{"compound": "Mg2Al2Ta2O9", "space_group": "P-3c1", "system": "temperature: 300, mass of: Ta, mass: 26.0", "method": "Boltzmann equation in r²SCAN, with Ta's mass set to 26", "relative coherence contribution to the lattice thermal conductivity at 300 K (BTE, r2SCAN, one element's mass changed) [%]": 9.57, "four-phonon scattering fraction for heat-carrying modes at 300 K from the Boltzmann transport equation with r2SCAN and an altered atomic mass for one element [%]": 3.7, "mean free path Λ50 at which the normalized cumulative κ_lat reaches 0.5 (r²SCAN BTE, one element's mass modified, T = 300 K) [nm]": 27.2, "κL along a at 300 K (BTE, r2SCAN, one element's mass modified) [W/(m·K)]": 9.71, "b-axis lattice thermal conductivity at 300 K (BTE, r2SCAN) with the atomic mass of one element changed [W/(m·K)]": 9.71, "phonon thermal conductivity in the c direction at 300 K from the BTE with r2SCAN force constants and one element assigned a different mass [W/(m·K)]": 12.98}